{"formula": "lead cadmium tin telluride (PbCdSn2Te4)", "sg": "Pmmm", "xc": "PBEsol", "mean atomic volume [Å³/atom]": 30.6}